Within MACE-MPA-0 (machine-learned potential), Ba2ZrNbO6 (P4/mmm) is found to have a formation energy of -3.13 eV per atom.

CsH$_2$PO$_3$Te (Cm, No. 8) was studied in r²SCAN (remark: doubtful: it includes the strain energy of another functional's geometry), where its formation energy equals -1.44 eV per atom.

GeBiSbS$_4$ (I-4m2, No. 119) was studied in SCAN (remark: doubtful: it includes the strain energy of another functional's geometry), where its formation energy equals -0.17 eV per atom.

Experimentally, AlN (hexagonal, P63mc) has a formation enthalpy of -318 kJ/mol, or -1.648 eV/atom (298 K). layered hexagonal AlN was studied in r²SCAN, where its formation energy equals -1.58 eV per atom.

Mg4ReGa (F-43m) was studied in MACE-MPA-0 (machine-learned potential), where its formation energy equals 0.57 eV per atom.

Within r²SCAN, ScTaCd$_2$As$_2$ (F222, No. 22) (remark: doubtful: it includes the strain energy of another functional's geometry) is found to have a formation energy of -0.08 eV per atom.

InB$_3$P$_2$Sb$_2$ (R3m, No. 160) was studied in GGA-PBE, where its formation energy equals 0.22 eV per atom.

K$_2$W$_3$O$_9$ (P-3m1, No. 164) was studied in GGA-PBEsol, where its formation energy equals -2.27 eV per atom.

IrRhCo$_2$ (R-3m, No. 166) was studied in GGA-PBE (remark: doubtful: it includes the strain energy of another functional's geometry), where its formation energy equals 0.08 eV per atom.

Within MACE-MPA-0 (machine-learned potential), Re$_3$Fe$_3$Ni$_2$ (Amm2, No. 38) is found to have a formation energy of 0.04 eV per atom.

Within rev-vdW-DF2, WSbI (P-6m2, No. 187) is found to have a formation energy of 0.48 eV per atom.

FeCoNi$_2$Si$_8$ (Cm, No. 8) was studied in GGA-PBE, where its formation energy equals -0.41 eV per atom.

Within PBE+D3(BJ), Ga4Al2P3As3 (Cm) (remark: doubtful: it includes the strain energy of another functional's geometry) is found to have a formation energy of -0.38 eV per atom.

VNiSi$_4$ (R-3m, No. 166) was studied in PET-OMat-S (machine-learned potential), where its formation energy equals -0.22 eV per atom.

Li$_3$Ag$_3$Sn$_2$ (Pmm2, No. 25) was studied in PET-OMAD-S (machine-learned potential), where its formation energy equals -0.28 eV per atom.

HfTiN2 (Pmmn) was studied in MACE-MPA-0 (machine-learned potential), where its formation energy equals -1.74 eV per atom.